DFT results

1. post-reactive complex in the gas-phase reaction of RuH(O)F3 with H2 to give RuH2(O)F2 and HF, singlet state: ωB97X-D3(BJ) Ru-F internuclear distance for the bond broken in going from reactants to products 3.47 angstrom, Mayer bond order for the ruthenium–fluorine bond that undergoes cleavage in the reaction 0.03, interatomic distance for the H–H bond that undergoes cleavage 2.32 angstrom, Mayer index for the H–H bond that undergoes scission 0.00, distance between the Ru and H atoms that become bonded in the reaction 1.57 angstrom, Mayer bond order (MBO) of the Ru–H bond created during the reaction 0.86
2. the gas-phase protolysis RuF5 + HCOOH → Ru(HCOO)F4 + HF: ωB97X-D3(BJ) reacting Ru-F bond length in reactant 1 1.83 angstrom, MBO of the reacting Ru–F bond in reactant 1 0.89, Hirshfeld charge of Ru in the first reactant 1.02 e, R_H–O (reacting bond in reactant 2) 0.97 angstrom, Mayer bond order (MBO) of the reactive H–O bond in the second reactant 0.95
3. reactant adduct in the vapor-phase protolysis step Ru(OH)2F3 + H2O → Ru(OH)3F2 + HF, multiplicity: doublet: ωB97X-D3(BJ) Ru-F internuclear distance for the bond broken in going from reactants to products 1.93 angstrom, Mayer bond order for the ruthenium–fluorine bond that undergoes cleavage in the reaction 0.69, H-O internuclear distance for the bond broken in going from reactants to products 0.98 angstrom, Mayer bond order for the hydrogen–oxygen bond that undergoes cleavage in the reaction 0.95, distance between the Ru and O atoms that become bonded in the reaction 3.52 angstrom, Mayer bond order (MBO) of the Ru–O bond created during the reaction 0.00
4. TS of the protolysis RuF5(g) + (CH3)2NNH2(g) → Ru(CH3N(CH3)NH)F4(g) + HF(g), on the doublet potential energy surface: ωB97X-D3(BJ) length of the breaking Ru–F bond 2.06 angstrom, Mayer bond order of the breaking Ru–F bond 0.49, length of the breaking H–N bond 1.17 angstrom, Mayer bond order of the breaking H–N bond 0.59, length of the developing ruthenium–nitrogen bond 2.01 angstrom, Mayer bond order of the forming Ru-N bond 1.26
5. the product complex of the gas-phase silylation RuF5 + Si2Cl6 → Ru(SiCl3)F4 + SiCl3F, quartet: ωB97X-D3(BJ) Ru-F internuclear distance for the bond broken in going from reactants to products 3.69 angstrom, Mayer bond order for the ruthenium–fluorine bond that undergoes cleavage in the reaction 0.00, interatomic distance for the Si–Si bond that undergoes cleavage 4.83 angstrom, Mayer index for the Si–Si bond that undergoes scission 0.00, distance between the Ru and Si atoms that become bonded in the reaction 2.44 angstrom, Mayer bond order (MBO) of the Ru–Si bond created during the reaction 0.80